{"formula": "D022 TaNi3", "case": "calculated at 300 K", "xc": "DFT-r2SCAN", "remark": "metallic, and in good metals electrons carry most of the heat; the lattice part leaves out scattering by electrons, so may be too high", "electronic thermal conductivity by Wiedemann Franz at 300 K [W/(m K)]": 76, "lattice thermal conductivity [W/(m K)]": 15, "isotopically pure lattice thermal conductivity [W/(m K)]": 16, "lattice thermal conductivity in 100 nm grains [W/(m K)]": 10, "lattice thermal diffusivity [mm²/s]": 4.6, "isochoric heat capacity [MJ/(m³ K)]": 3.21, "heat capacity weighted anharmonic linewidth percent of frequency": 0.56}
{"formula": "IrAl3", "sg": "P6_3/mmc, no. 194", "case": "calculated at 300 K", "xc": "DFT-r2SCAN", "remark": "metallic, and in good metals electrons carry most of the heat; the lattice part leaves out scattering by electrons, so may be too high", "electronic thermal conductivity by Wiedemann Franz at 300 K [W/(m K)]": 28, "lattice thermal conductivity (a) [W/(m K)]": 5.0, "lattice thermal conductivity (b) [W/(m K)]": 5.0, "lattice thermal conductivity (c) [W/(m K)]": 5.6}
{"formula": "hexagonal WC", "sg": "P-6m2", "case": "at 300 K", "xc": "DFT-r2SCAN", "remark": "metallic, and in good metals electrons carry most of the heat; the lattice part leaves out scattering by electrons, so may be too high", "electronic thermal conductivity by Wiedemann Franz at 300 K [W/(m K)]": 57, "lattice thermal conductivity [W/(m K)]": 420, "isotopically pure lattice thermal conductivity [W/(m K)]": 1400, "lattice thermal conductivity in 100 nm grains [W/(m K)]": 76, "lattice thermal diffusivity [mm²/s]": 150, "isochoric heat capacity [MJ/(m³ K)]": 2.79, "heat capacity weighted anharmonic linewidth percent of frequency": 0.044, "expt.": "thermal conductivity = 1.2 W/(cm K) (WC-type (Bh))"}
{"formula": "Ti2GeSi", "sg": "P2_1/m, no. 11", "case": "calculated at 300 K", "xc": "DFT-r2SCAN", "remark": "metallic, and in good metals electrons carry most of the heat; the lattice part leaves out scattering by electrons, so may be too high", "electronic thermal conductivity by Wiedemann Franz at 300 K [W/(m K)]": 27, "lattice thermal conductivity (a) [W/(m K)]": 16, "lattice thermal conductivity (b) [W/(m K)]": 20, "lattice thermal conductivity (c) [W/(m K)]": 16}
{"formula": "Ta2Co", "sg": "I4/mcm, no. 140", "case": "calculated at 300 K", "xc": "DFT-r2SCAN", "remark": "metallic, and in good metals electrons carry most of the heat; the lattice part leaves out scattering by electrons, so may be too high", "electronic thermal conductivity by Wiedemann Franz at 300 K [W/(m K)]": 15, "lattice thermal conductivity [W/(m K)]": 19, "isotopically pure lattice thermal conductivity [W/(m K)]": 19, "lattice thermal conductivity in 100 nm grains [W/(m K)]": 11, "lattice thermal diffusivity [mm²/s]": 7.3, "isochoric heat capacity [MJ/(m³ K)]": 2.57, "heat capacity weighted anharmonic linewidth percent of frequency": 0.52}